Computed values

[PBE] PtNiGe2 (space group Pmc21), (010) surface, 11.9 Å film: electronic density of states near the Fermi level (within about 0.2 eV) = 0.536 states/eV per atom
[PBE] FeB-type PtY, (010) surface plane, 9.0-Å-thick slab: electronic density of states near the Fermi level (within about 0.2 eV) = 0.598 states/eV per atom